{"formula": "low-density amorphous structure of InGaZnO4 at 4.75 grams per cubic centimetre", "case": "Ga atom (bonded to 4 O; 2.44 Å from the defect) at an O vacancy holding two H (charge +2; as one H on metal and a hydroxyl; the missing O was bonded to 2 In and 1 Ga; nearest metals Ga at 1.7 Å, In at 2.0 Å, In at 2.4 Å, Ga at 3.3 Å and Zn at 3.8 Å)", "xc": "LAK on r²SCAN geometries", "remark": "such values missed their lab check; a learned potential made the glass", "quadrupole coupling C_Q of ⁷¹Ga [MHz]": 21.5}
{"formula": "Ge(110) surface with its remaining dangling bonds terminated by H", "case": "reaction B2H6(g) → BH3* + BH3(g) (dissociative adsorption) at two bonded surface atoms (bare Ge and bare Ge), surface supercell of 1.36 nm²", "xc": "r²SCAN+rVV10", "zero-point correction to the adsorption energy before reaction [eV]": 0.03, "zero-point correction to the reaction energy (from the separated reactants to the separated products) [eV]": -0.20}
{"formula": "the gas-phase reaction Zr(SiMe3)Cl3 → ZrCl3 + SiMe3", "xc": "ωB97M(2)//PBE0-D3(BJ)", "remark": "not checked against measurements", "bond dissociation enthalpy at 298 K [kJ/mol]": 232.4}
{"formula": "vacuum-separated Hf0.5Zr0.5O2 (101) slab containing 8 cation planes and constructed from the non-centrosymmetric orthorhombic structure (space group Pca2_1)", "case": "polar c axis, layer-by-layer Hf/Zr ordering, 2 adsorbed H2O per face per 37 Å² surface unit cell", "xc": "r²SCAN+rVV10", "remark": "not checked against measurements; it may have no barrier to the lower form; sensitive to the arrangement of H; only metastable", "vacuum level at the polarization's positive face minus that at its negative face [eV]": -2.99, "change in ionisation energy from the bare film (from the bulk band edge, mean of both faces) [eV]": -0.26}
{"formula": "electron-induced heterolytic cleavage SiHFI2 → SiFI2⁺ + H⁻ in the gas phase", "xc": "PBE0-D3(BJ)//ωB97X-D3(BJ)", "remark": "not checked against measurements", "thermochemical threshold energy at 0 K [eV]": 10.57}
{"formula": "the reaction Si2H6* + Br* → SiH3SiH2* + HBr* on Si-terminated Mo3Si(110)", "xc": "harmonic transition-state theory on r²SCAN+rVV10//rev-vdW-DF2", "remark": "the same calculation in rev-vdW-DF2 missed its lab check on barriers; an adsorbate has partly split", "log10 of the forward rate constant in s⁻¹ (200 °C, per site at unit coverages)": 3.5, "log10 of the forward rate constant in s⁻¹ (300 °C, per site at unit coverages)": 5.3, "log10 of the forward rate constant in s⁻¹ (400 °C, per site at unit coverages)": 6.7, "log10 of the backward rate constant in s⁻¹ (300 °C, per site at unit coverages)": 9.6}
{"formula": "H_i⁺ bonded to O at the 180° domain boundary on the (010) plane in polar Pca2₁ HfO2", "case": "with the tetragonal pattern reversed and the polar layers in register, which is locally Pbca, charge +1, defect at (0.25, 0.25, 0.25) of the non-polar parent's cell, 4-fold O site, one defect per 53 Å² of wall, wall moving with oxygen staying in its cation tetrahedron", "xc": "HSE06 on r²SCAN+rVV10 geometries", "remark": "not checked against measurements", "barrier for the same area of wall without the defect [eV]": 1.934}
{"formula": "clean TiN(100)", "case": "C atom (bonded to 3 H and C) of intact adsorbed HexSH, 0.86 nm⁻² coverage", "xc": "r²SCAN+rVV10", "bond length C-H [Å]": 1.09, "bond length C-C [Å]": 1.52, "height above the adsorbate-free surface's top heavy atom [Å]": 3.5}
{"formula": "diamond-structure Ge (Fd-3m) in which Sn replaces 0.781% of the atoms (N_Sn = 3.4×10²⁰ cm⁻³)", "case": "regularly spaced neutral dopants, constrained to the pristine r2SCAN cell, no SO coupling, CBM assigned to the L point", "xc": "HSE06 on r²SCAN geometries", "remark": "not checked against measurements", "band velocity relative to the undoped band's (corrected for the array's band folding, conduction band, at the level that one electron per dopant would reach)": 1, "spectral weight kept by the unfolded band (conduction band, at the level that one electron per dopant would reach) [%]": 99, "share of the band on Sn (conduction band, at the level that one electron per dopant would reach) [%]": 0.4, "share of the band on the replaced atom before doping (conduction band, at the level that one electron per dopant would reach) [%]": 0.8}
{"formula": "loss of one H atom from adsorbed Ru(C2H5) to the Ru(0001) surface, leaving Ru(CH3CH)* and H*", "xc": "rev-vdW-DF2", "remark": "this method puts whole depositions too far uphill", "reaction energy (each species adsorbed separately) [eV]": -0.18}
{"formula": "gas-phase dissociative ionization e⁻ + nBu → CH3CH2CH2CH + H⁺ + 2 e⁻", "case": "parent molecule: butyl radical", "xc": "B2GP-PLYP-D3(BJ)//ωB97X-D3(BJ)", "remark": "not checked against measurements; a ground state's spin is unsure", "thermochemical threshold energy at 0 K [eV]": 18.10}
{"formula": "reaction hfac* → CHC(CF3)O* + CF3CO* on Ir(111)", "case": "hfac: hexafluoroacetylacetonate", "xc": "rev-vdW-DF2", "remark": "this method missed its lab check", "activation barrier from the adsorbed reactant [eV]": 0.44}